formula, symmetry, functional, ε′(633 nm), absorptive part ε_2 of the complex permittivity for 633 nm light
CoPtP, #216, r²SCAN, -0.39, 23
Sc₃Ag₂Zn₄, #12, r²SCAN, -6.8, 12
HfGe, #225, r²SCAN, 5.6, 19
La₃Zn₂Ga₉, #71, r²SCAN, -3.8, 28
Ba3PdPt, C2/m, r²SCAN, 1.9, 9.3
La₆RuRh₂Ir, #146, r²SCAN, 3.2, 19
Mg₆RhAg, #139, r²SCAN, -11, 18
Pt₆ZnIn, #123, r²SCAN, 3.9, 35